{"compound": "monoclinic LiO2Pu", "space_group": "#14", "method": "r2SCAN", "formation energy from the elements [eV atom⁻¹]": -2.85}
{"compound": "orthorhombic Ag5Mg4", "space_group": "#71", "method": "r2SCAN", "width of the hyperbolic frequency range [eV]": 0.00, "mean imaginary part of the interband dielectric function from 800 to 2500 nm": 26}